* α-Sn [Fd-3m]: r²SCAN cell length a 6.568 angstrom, density 5.566 g/cm^3, mean nearest-neighbour distance 2.844 angstrom, minimum first-shell distance around Sn 2.844 angstrom, d_max from Sn to its first coordination shell 2.844 angstrom; vs expt.: a = 6.491 Å (α, diamond, 298 K), density 5.8 g/cm³ (gray tin, diamond type)
* GeGaAsS [P3m1]: r2SCAN+D3(BJ) cell length a 3.699 angstrom, cell length c 7.753 angstrom, density 4.507 g/cm^3, mean nearest-neighbour distance 2.389 angstrom
* TlInS2 [R3m]: r²SCAN cell length a 3.857 angstrom, cell length c 22.58 angstrom, density 6.566 g/cm^3, mean nearest-neighbour distance 2.779 angstrom
* CrVO4-type AlPO₄: r²SCAN cell length a 5.109 angstrom, lattice parameter b 7.568 angstrom, cell length c 5.994 angstrom, density 3.494 g/cm^3, mean nearest-neighbour distance 1.578 angstrom; vs expt.: AlPO4 (phase not stated): density 2.57 g/cm³ (single crystal)